monoclinic Ga3AlAs4 (space group No. 8), biaxial ε_∥ = -3%, (010) plane | DFT-LDA (remark: doubtful) | elastic strain energy: 20.03 meV per atom
beta-Mo2N, biaxial ε_∥ = -1%, (001) plane | MACE-MPA-0 (machine-learned potential) | elastic strain energy: 4.513 meV per atom | average in-plane normal stress (+ tensile, − compressive): -6.195 GPa
monoclinic Ga3AlN4 (space group No. 6), biaxial ε_∥ = -3%, (001) plane | GFN1-xTB (tight binding) | elastic strain energy: 14.90 meV per atom | average in-plane normal stress (+ tensile, − compressive): -6.415 GPa
Au3Cu (space group Pm-3m), +1.5% biaxial strain in the (001) plane | PET-OMat-S (machine-learned potential) | elastic strain energy: 1.355 meV per atom | average in-plane normal stress (+ tensile, − compressive): 0.881 GPa
matlockite-type BaFI, -0.75% [110] uniaxial strain | PBE+D3(BJ) | elastic strain energy: 0.258 meV per atom | longitudinal stress in uniaxial tension (+) or compression (−): -0.374 GPa
Hf2ZrSe6 (space group P-3m1), +2.4% biaxial strain in the (0001) plane, other dimensions held | PBE+D3(BJ) | elastic strain energy: 11.34 meV per atom | average in-plane normal stress (+ tensile, − compressive): 3.064 GPa
tetragonal SrTiO3 (space group No. 127), +1.6% equibiaxial strain in (110), other strain components zero | rigid-ion Morse (force field) | elastic strain energy: 6.886 meV per atom | average in-plane normal stress (+ tensile, − compressive): 5.487 GPa
rhombohedral W4Mo (space group No. 166), biaxial ε_∥ = +2%, (0001) plane | PET-OMAD-S (machine-learned potential) | elastic strain energy: 17.38 meV per atom | average in-plane normal stress (+ tensile, − compressive): 8.823 GPa
wurtzite CdS, biaxial ε_∥ = -2.4%, (0001) plane | Stillinger-Weber (force field) | elastic strain energy: 12.89 meV per atom | average in-plane normal stress (+ tensile, − compressive): -3.588 GPa
hexagonal ZrMoS4 (space group No. 187), biaxial ε_∥ = -1.6%, (0001) plane | DFT-LDA | elastic strain energy: 7.770 meV per atom | average in-plane normal stress (+ tensile, − compressive): -4.069 GPa
monoclinic Ni2Cu3 (space group No. 12), biaxial ε_∥ = +2.4%, (001) plane | GGA-PBE | elastic strain energy: 8.142 meV per atom | average in-plane normal stress (+ tensile, − compressive): 4.538 GPa
CdHgZnS3 (space group P3m1), -1% biaxial strain in the (0001) plane | Stillinger-Weber (force field) | elastic strain energy: 2.051 meV per atom | average in-plane normal stress (+ tensile, − compressive): -1.436 GPa
orthorhombic Na2PtO2 (space group No. 71), biaxial ε_∥ = +2.4%, (001) plane | DFT-LDA | elastic strain energy: 9.203 meV per atom | average in-plane normal stress (+ tensile, − compressive): 4.669 GPa
tetragonal Fe2CoNi (space group No. 123), -2.25% [100] uniaxial strain | GGA-PBE (remark: doubtful: it includes the strain energy of another functional's geometry) | elastic strain energy: 8.104 meV per atom
tetragonal CsRbSn2Br6 (space group No. 123), biaxial ε_∥ = +1%, (100) plane | PET-OMat-S+D3(BJ) (machine-learned potential) | elastic strain energy: 1.300 meV per atom | average in-plane normal stress (+ tensile, − compressive): 0.521 GPa
W7Mo (space group P-4m2), +0.8% uniaxial strain along [001] | EAM (force field) | elastic strain energy: 1.439 meV per atom | longitudinal stress in uniaxial tension (+) or compression (−): 3.459 GPa